Task: estimate the r²SCAN+rVV10 result for the band of the wag of SiH2 bonded to two O (one mode per cell) at the reacting site after the step O-SiH2(NEt2)* + H2O → O-SiH2(OH)* + HNEt2 (earlier: SiH2(NEt2)2 binds at O-H and loses NEt2 as HNEt2) on a-InGaZnO4 surface at a coverage of 6.9 OH/nm² (in-plane cell area of 1.2 nm²) (remark: such values missed their lab check in r2SCAN+rVV10; one small patch, and a learned potential made the glass; the product may have lower forms).
Answer: harmonic frequency ω 940 1/cm and harmonic band position after H → D exchange 688 1/cm

Task: estimate the RPBE//r²SCAN+rVV10 result for the reaction N-H* + AlHMe2 → N-AlMe2* + H2 (first ligand exchange) on β-Si3N4(0001) (NH2: 6.0/nm², NH: 6.0/nm²) (in-plane supercell area of 1.50 nm²) (remark: r2SCAN+rVV10 missed its lab check on barriers).
Answer: energy barrier relative to the adsorbed reactants 1.39 eV, ETS relative to the separated reactants 0.60 eV and reverse activation energy relative to the adsorbed products 1.12 eV

Q: What does r²SCAN ΔSCF give for a complex of interstitial C and a substitutional Ge impurity in cubic diamond (carbon) (charge -2, atom: C with 3 C at 1.32 to 1.38 Å, part of the defect) (remark: such values missed their lab check; one k-point can split like atoms by about 0.3 eV)?
A: The binding-energy shift of the C 1s photoemission peak from its position in the defect-free material is -7.33 eV, the initial-state contribution to the C 1s core-level shift relative to the perfect crystal is -6.86 eV and the ΔEB(C 1s) due to final-state effects (vs. the pristine host) is -0.47 eV.

Q: What does PBEsol give for an isolated Ta adatom on strained Cu(110) (in-plane εxx = εyy = −1.5%) (remark: not checked against measurements; the adatom is metastable, as it's lower once it enters or rearranges the surface; it may sink or react before it hops; the adatom is partly embedded, or the surface buckles under it)?
A: The activation energy for adatom hopping along the easiest direction is 0.229 eV, the hopping diffusion barrier E_hop along the next-easiest direction after the easiest is 2.659 eV and the exchange-mechanism migration barrier of the adatom at the surface is 0.066 eV.

Q: What does RPBE on r²SCAN+rVV10 geometries give for a ferroelectric Pca2_1 ZrO2(001) film sandwiched between W(110) electrodes under short-circuit conditions (8 cation planes thick, bcc W strained to fit the film, abrupt single-domain model, polarization counted from cubic fluorite, with 1/2 F added for each outermost cation at its top interface) (remark: not checked against measurements; such voltages were far off in lab checks, mostly with the wrong sign)?
A: The built-in bias Vbi (TE minus BE electron barrier, D = 0) is -0.18 V.

Q: What does LDA give for (Zn, Si)-codoped w-GaN with Zn on 16.7% and Si on 16.7% of cation sites ((0001) thin film, -2% epitaxial strain, one Ga32Zn8Si8N48 SQS supercell, lowest unconstrained path found for ferroelectric switching of 48 f.u.) (remark: not checked against measurements)?
A: The switching barrier Eb is 121.7 meV per formula unit.

Task: estimate the LAK on r²SCAN geometries result for an O atom (neighbours Zn at 2.03 Å (which has 4 O), In at 2.11 Å (6 O), Ga at 2.15 Å (5 O), In at 2.31 Å (4 O), Zn at 2.45 Å (5 O); 3.26 Å from the defect) at an O vacancy holding one H (charge -1; as H on metal; the missing O was bonded to 1 In, 1 Ga and 2 Zn; nearest metals In at 2.0 Å, Zn at 2.0 Å, Zn at 2.1 Å, Ga at 2.2 Å and Zn at 3.4 Å) in amorphous In-Ga-Zn-O (In:Ga:Zn = 1:1:2) (remark: such values missed their lab check; a learned potential made the glass; metals trap two of the electrons, and in HSE06 such forms are almost never as stable as charge +1).
Answer: ¹⁷O quadrupole coupling constant (C_Q) 2.81 MHz and η (EFG) 0.44

Q: What does r2SCAN give for an O atom (bonded to 1 Ga and 3 Zn; 3.60 Å from the defect) at interstitial H (charge -1; as a hydroxyl; nearest metals Zn at 2.2 Å, Ga at 2.5 Å, Zn at 2.5 Å, Zn at 2.7 Å and Ga at 3.0 Å) in amorphous gallium zinc oxide with an atomic Ga:Zn ratio of 1:1 (remark: not checked against measurements; a learned potential made the glass; metals trap two of the electrons; without the cell's charged background, about 0.2 eV higher per unit of positive charge; with the core hole its sign may differ)?
A: The initial-state oxygen 1s core-electron binding energy minus its mean value in the film without defects is -0.30 eV and the initial-state chemical shift of the O 1s XPS binding energy from the same atom's defect-free value is -0.14 eV.

Q: What does r²SCAN+rVV10 give for a polar o-phase (Pca21) Hf0.5Zr0.5O2 (001) layer between two grounded Ni (001) contacts (10-cation-plane slab with ordered cations, fcc Ni epitaxially strained to the slab, atomically abrupt contacts, no domain walls, zero of polarization at cubic fluorite) (remark: not checked against measurements)?
A: The zero-field Pz of the mid-film structure (cubic fluorite reference) is 58.0 μC/cm2, the electric flux density D at mid-thickness of the film is 59.0 μC/cm2, the mid-film ε⊥ (vs. bulk clamped to the film's in-plane lattice) is -0.2 % and the mean bulk cation–anion polar displacement along the out-of-plane direction is 0.29 Å.

Q: What does ωB97M-V/SMD//B3LYP-D4 give for the aqueous cleavage of the Si-O bond of Si(OH)2-O in the ring Si(OH)2O(SiH2O)4 (a cluster model of SiO2) by water (helped by NH3) (3 further explicit waters, etchant at 1 mol/L, associative path) (remark: this method missed its lab check)?
A: The electronic energy of the pre-reaction complex with respect to the separated reactants is -66.3 kJ mol⁻¹, the electronic energy of the first saddle point (Si–O bond making with H transfer) relative to the separated-reactant asymptote is -27.3 kJ mol⁻¹, the E_elec rel. to isolated reactants (INT, adduct) is -49.5 kJ mol⁻¹, the ΔE(TS2, Si–O cleavage) relative to separated reactants is -22.4 kJ mol⁻¹ and the relative electronic energy of the product complex (separated reactants set to zero) is -54.6 kJ mol⁻¹.

Task: estimate the TASK result for H interstitial near the interface of a-SiO2 and the (010) face of β-phase Ga2O3 (3.4 Å deep in the amorphous SiO2 measured from interface #1, number of bonds: 1 to O for charge +1 e, 1 to Si for charge -1 e) (remark: one site in one model; a metastable level in HSE06; its depth differs with its charge; the same calculation in HSE06 missed its lab check).
Answer: defect transition energy (0/-1) measured upward from the top of the β-Ga2O3 valence band 2.22 eV

Task: estimate the r²SCAN+rVV10 result for the band of the in-plane vibration of H bonded to three Mo (mixed with the up-and-down vibration of H bonded to three Mo; the higher in wavenumber of 2 such; one mode per cell) at the reacting site after the step H2S → SH* + H* (H2S dissociates at a bond to H) on Mo(110), with half a layer of O in threefold hollows (2×1) (1.1 nm² cell) (remark: not checked against measurements; the product may have lower forms).
Answer: infrared band strength per cell for out-of-plane polarisation 0.8 km/mol

Q: What does rev-vdW-DF2 give for the reaction Zr(CH3CH(CH2)CH3)I3* → Zr(CH3C(CH2)CH3)I3* + H* on Al-terminated D023-ZrAl3(110) (remark: the barrier may be too low, as DFT didn't follow the whole path)?
A: The C-H bond length in the transition state (breaking bond) is 1.53 Å, the magnitude of the imaginary frequency at the transition state in the rigid-slab approximation is 564 1/cm, the transition-state net Bader charge of the adsorbate is -1.14 e and the zero-point energy contribution to the forward activation barrier is -0.14 eV.

Q: What does LDA give for (Zn, Zr)-codoped w-AlN with Zn on 16.7% and Zr on 16.7% of cation sites ((0001) thin film, in-plane biaxial strain -1%, one Al32Zn8Zr8N48 quasirandom supercell, homogeneous ferroelectric switching along the path through the planar h-BN-like configuration) (remark: not checked against measurements)?
A: The switching barrier Eb is 349.4 meV per formula unit, the energy of the switched state relative to the initial state, with the dopant sites unchanged is -8.4 meV per formula unit and the ferroelectric polarization Ps along c, half of the total reversal 2P_s is 125.4 μC/cm2.

Task: estimate the RPBE//r²SCAN+rVV10 result for the etch step (*O)SiF3 + HF(g) + NH3(g) → *OH + NH3(g) + SiF4(g) (HF breaking the last Si-O back bond, with NH3 as the proton's relay; once the site has reacted with 2 HF) on amorphous SiO2 surface with 1.4 free OH/nm² (surface Si with pre-reaction bonds to F of 1.56, 1.57 and 1.58 Å and to O of 1.59 Å, of which the 1.59 Å one breaks, lateral cell area 1.45 nm²) (remark: not checked against measurements; one patch of a glass that a learned potential made; one site of one small amorphous model; the surface is metastable, as it has a lower form).
Answer: total adsorption energy of the two co-adsorbed reactants (negative for exothermic adsorption) -0.39 eV, relative energy of the separated products (separated reactants = 0) -0.39 eV, ΔE on going from isolated reactants to isolated products at the preferred site among those tested -0.47 eV, reaction energy ΔEr (free reactants to adsorbed products, desorption excluded) -0.42 eV and desorption energy E_des of both gas-phase products 0.03 eV

Q: What does PBEsol with a finer k-mesh on r²SCAN+rVV10 geometries give for a short-circuited TiN(111)/HfO2(001)/TiN(111) capacitor with a polar Pca2_1 film and Ti-terminated electrodes (8 cation planes thick, rock-salt TiN strained to fit the film, abrupt single-domain model, polarization counted from cubic fluorite, with 1 O added for each outermost cation at its top interface, polarized away from the top interface) (remark: the same calculation in HSE06 missed its lab check)?
A: The electron Schottky barrier height with polarization pointing away from the interface is 1.35 eV, the EC − EF at the interface that the polarisation points towards is 1.11 eV, the Φp (P pointing away from the interface) is 3.03 eV and the hole barrier Φh at the interface with positive bound polarization charge is 3.26 eV.

Task: estimate the HSE06 on r²SCAN geometries result for a Ga atom (bonded to 4 O at 1.82 to 1.88 Å) in amorphous In-Ga oxide (In:Ga = 1:1) (defect-free, quenched sample 7) (remark: such values missed their lab check; a learned potential made the glass).
Answer: NQCC C_Q for Ga-71 10.8 MHz

Q: What does r2SCAN give for diffusion of the pair of substitutional As and a vacancy on Si sites along the Σ3 (112)[1-10] symmetric tilt grain boundary in diamond-cubic Si (with charge 0) (remark: not checked against measurements)?
A: The migration energy along [1-10] is 1.93 eV, the migration energy along [11-1] is 2.28 eV, the lowest-direction migration energy relative to bulk is 0.79 eV and the migration barrier in the easiest direction minus the bulk's, plus the segregation energy is 0.02 eV.

Q: What does r²SCAN+rVV10 give for a single O adatom on monolayer 1T-HfS2?
A: The shortest distance to an S atom at the transition state of the lowest-barrier hop is 1.52 Å, the zTS − z_top(clean) for the lowest-barrier hop is 1.32 Å, the q_Bader(TS), lowest-barrier hop is -1.16 e and the unsigned Hirshfeld spin moment of the adatom in the transition state for the easiest hop is 0.00 μ_B.

Task: estimate the optB88-vdW on rev-vdW-DF2 geometries result for an ordered monolayer of the silanetriol C11H27NO3Si (O-H* + R-Si(OH)3 → O-Si(OH)2R* + H2O, R = 11-aminoundecyl) on hydroxylated α-Al2O3(0001) (15.3 bridging OH/nm²) (surface density 3.41 molecules per nm², 2 in each cell) (remark: this kind of calculation missed its lab check; such changes were mostly too negative; the silanes aren't cross-linked).
Answer: ΔWF upon coating (vacuum-level offset, band bending not included) 1.01 eV

Q: What does optB88-vdW on rev-vdW-DF2 geometries give for an ordered monolayer of the carboxylic acid C7H6O2 (R-COOH → RCOO* + H*, R = phenyl, H* on a surface anion) on bare GaN(10-10) (4.06 molecules per nm², 2 per cell) (remark: this kind of calculation missed its lab check; such changes were mostly too negative)?
A: The ΔWF upon coating (vacuum-level offset, band bending not included) is -1.29 eV.

Q: What does binary-encounter-Bethe (BEB) theory on G0W0 levels//ωB97X-D3(BJ) give for gaseous OEt (name: ethoxyl radical) (remark: this method missed its lab check; a structure keeps a stray imaginary mode)?
A: The σ_max (total electron-impact ionization) is 7.27 Å².

Q: What does rev-vdW-DF2 give for an antiparallel bilayer of H-WTe2 on HfS2 sliding from AbC AcA to AbC BaB stacking (registry given bottom first, anions in caps, strained to a shared lattice constant a) (remark: not checked against measurements; rough, as the gap is nearly or fully closed; sensitive to the choice of valence shells)?
A: The interlayer binding energy (in AbC AcA stacking) is 22.20 meV/Å², the sliding barrier (out of AbC AcA stacking) is 35.04 meV per unit cell, the sliding barrier per area (out of AbC AcA stacking) is 3.171 meV/Å², the sliding energy barrier per unit cell out of AbC BaB stacking is 2.76 meV per unit cell and the peak interlayer shear stress (out of AbC AcA stacking) is 581 MPa.

Task: estimate the HSE06 on r²SCAN geometries result for a Zn atom (bonded to 4 O at 1.91 to 2.16 Å) (the higher in coupling of 2 such) in amorphous Ga-Zn oxide (Ga:Zn = 1:5) (defect-free, quenched sample 6) (remark: such values missed their lab check; a learned potential made the glass; the sign means little, as η is near 1).
Answer: electric quadrupole interaction constant C_Q(⁶⁷Zn) 30.2 MHz

Task: estimate the r2SCAN result for an In atom (bonded to 5 O; 3.31 Å from the defect) at interstitial H (charge +1; as a hydroxyl; nearest metals Ga at 2.6 Å, In at 2.7 Å, In at 2.8 Å, In at 2.9 Å and Zn at 3.3 Å) in amorphous In-Ga-Zn-O (In:Ga:Zn = 5:1:6) (remark: not checked against measurements; a learned potential made the glass; without the cell's charged background, about 0.2 eV higher per unit of positive charge; with the core hole its sign may differ).
Answer: initial-state indium 1s core-electron binding energy minus its mean value in the film without defects -0.17 eV and initial-state chemical shift of the In 1s XPS binding energy from the same atom's defect-free value 0.14 eV

Q: What does r2SCAN give for a dangling bond of Si3≡Si• type near the Si(001)/SiO2 interface (0.7 Å into the Si from interface 2, total charge +1, reaction: Si-H → bare Si + H on a nearby anion) (remark: one path at one site in one model; the same calculation in HSE06 missed its lab check)?
A: The activation energy for the reverse reaction, Ea,r is 0.23 eV.

Task: estimate the r2SCAN result for an In atom (bonded to 6 O at 2.13 to 2.32 Å) in amorphous indium gallium oxide with an atomic In:Ga ratio of 2:1 (quenched structure 5, no defects) (remark: such values missed their lab check, which had only other elements; a learned potential made the glass).
Answer: QCC C_Q for In-115 269 MHz and η (EFG) 0.62

Task: estimate the HSE06 result for a complex of a Hf vacancy and a Ti atom occupying a Hf lattice site in hafnon (hafnium silicate) (charge -1, spin 1/2, about C1 symmetry, nucleus: Hf with 8 O at 1.97 to 2.36 Å, 2.36 Å from the atom with the most spin) (remark: this charge is never the stable one; the isotropic part lacks core polarization).
Answer: principal component of A(¹⁷⁷Hf) with the smallest absolute value -12.1 MHz, principal component of A(¹⁷⁷Hf) with the second-largest magnitude -12.3 MHz and largest-magnitude principal value of the ¹⁷⁷Hf hyperfine tensor -13.5 MHz

Task: estimate the harmonic transition-state theory on rev-vdW-DF2 result for the decomposition of surface-bound CHOH to surface-bound COH and H on Si-terminated ZrSi2(021) (c < a < b) (remark: this method missed its lab check on barriers).
Answer: log10 kf(200 °C) in s⁻¹ 4.6, log10 kf(300 °C) in s⁻¹ 6.1, log10 kf(400 °C) in s⁻¹ 7.2 and log10 of the reverse rate coefficient in s⁻¹ per surface site at 300 °C, for unit coverages of the reacting species 5.2

Task: estimate the LDA on r²SCAN+rVV10 geometries result for a ferroelectric Pca2_1 ZrO2(111) film sandwiched between Ru(0001) electrodes under short-circuit conditions (6 cation planes thick, hcp Ru strained to fit the film, abrupt single-domain model, polarization counted from cubic fluorite, with 1/2 F added for each outermost cation at its top interface) (remark: not checked against measurements).
Answer: energy difference between polarization states (up minus down) -0.37 J m⁻²

Q: What does RPBE//rev-vdW-DF2 give for decomposition of adsorbed Zn(C2H5)2 to adsorbed Zn(C2H5) and adsorbed C2H5 on the Co(0001) surface (remark: it probably has a faster way to split; no saddle, as the path falls straight to the products; a reactant or product has no intact minimum)?
A: The highest energy on the proposed pathway, relative to the vapour-phase reactant is 0.77 eV.

Task: estimate the PBEsol on HSE06 geometries result for interstitial H (charge +1; 3.3 Å into the amorphous Si3N4 from the interface; nearest its centre are H at 0.0 Å, N at 1.0 Å and H at 1.6 Å) in a stack of Si3N4 on Si(111) (remark: atoms' shifts narrowly missed their lab check; one small model of the interface).
Answer: defect-induced initial-state ΔEB(N 1s) for one atom at a distance of 3.1 Å from the defect center 0.61 eV, defect-induced initial-state ΔEB(Si 2p) for one atom at a distance of 3.1 Å from the defect center 0.52 eV and defect-induced initial-state ΔEB(Si 2p) for one atom at a distance of 3.3 Å from the defect center 0.43 eV